Simulation summary

Compound & Space group & System & Functional & ΔE relative to the B1 phase [meV per atom] \\
\hline
zinc-blende ZnSe & F-43m & started as zinc blende & PET-MAD-S 1.6 (machine-learned potential) & -327.1 \\